{"compound": "dissociation of adsorbed PF3 into adsorbed PF2 and F on Ru(0001)", "method": "harmonic transition-state theory on RPBE//rev-vdW-DF2", "log10(k_f/s⁻¹) at 200 °C": 1.5, "log10(k_f/s⁻¹) at 300 °C": 3.5, "log10(k_f/s⁻¹) at 400 °C": 4.9, "common logarithm of the rate constant of the back reaction in s⁻¹ per site, at 300 °C and unit coverages": 4.1, "reactive sticking coefficient at 300 °C (log10)": -3.1}
{"compound": "step in which adsorbed BH3 and adsorbed Br react to give adsorbed BH2 and adsorbed HBr on Mo(111)", "method": "harmonic transition-state theory on r2SCAN+rVV10//rev-vdW-DF2", "remark": "the same calculation in rev-vdW-DF2 missed its lab check on barriers; only an estimate, as no saddle converged", "log10 of the forward rate constant in s⁻¹ at 200 °C, per site at unit coverages": -12.4, "log10 of the forward rate constant in s⁻¹ at 300 °C, per site at unit coverages": -7.9, "log10 of the forward rate constant in s⁻¹ at 400 °C, per site at unit coverages": -4.7, "common logarithm of the rate constant of the back reaction in s⁻¹ per site, at 300 °C and unit coverages": 12.7}